Calculations on AsO4Sb in No. 11 with r2SCAN+rVV10 yield a mass per unit volume of 4.94 g/cm3, an energy relative to competing phases of 30 meV per atom and a cohesion energy of 4.29 eV/atom.
Calculations on KRuF4 in P21/c with r²SCAN yield a mass per unit volume of 4.15 g/cm3, an energy relative to competing phases of 62 meV per atom and a cohesion energy of 4.08 eV/atom.